DFT (r2SCAN) gives BaSrMgTeO6 in F-43m, #216 an atomic volume of 12.9 Å³ per atom.
r²SCAN+rVV10 gives the (1-10) surface of P4O7Se in P-1 a surface energy per unit area of 0.15 J m-2.
DFT (r2SCAN) gives LuFe6Sn6 in P6/mmm, #191 a maximum on-site magnetic moment of 2.71 μB, a Js of 0.00 T, an unsigned degree of spin polarisation at EF of 0.00 % and an energy change from FM to the most stable non-FM ordering of -9 meV per magnetic atom.
DFT (r2SCAN) predicts that Mo2Co21B6 in Fm-3m has a ρ of 8.81 g/cm³, a formation energy ΔEcp relative to the most competing phases of 31 meV atom⁻¹, an energy of cohesion of 5.22 eV atom⁻¹ and an electronic DOS g(EF) of 0.76 per eV per atom.
derived from the RPA on a second structure type (on r²SCAN's orbitals) gives AcN in P6_3mc, #186 an unsigned energy difference vs. the rock salt polymorph (RPA) of 25 meV atom⁻¹.
DFT (r2SCAN) gives Rh4SiAs3 (101) in Pm, #6 a surface energy per unit area of 1.30 J m-2.
r²SCANh predicts that Mg2ZnO3 in P-3m1, #164 has a magnetic moment of 0.00 μB/atom.
DFT (r2SCAN) gives CaLu2O4 (201) in Pnma, #62 (remark: may be polar) a surface energy per unit area of 1.38 J m-2.
DFT (r2SCAN) gives Ca5La (10-10) in P-6m2, #187 a surface energy per unit area of 0.56 J m-2.
diffusion Monte Carlo on cohesion (with LDA's fixed nodes) gives ordered MgTe0.8Se0.2 in P3m1, #156 a cohesive energy E_coh from diffusion quantum Monte Carlo of 3.18 eV atom⁻¹.
r²SCAN+U predicts that the (210) surface of Ni2TiO4 in Fd-3m has a surface energy per unit area of 1.73 J m-2.
DFT (r2SCAN) predicts that V2Rh5Si in Pbam has a formation energy of -0.59 eV atom⁻¹.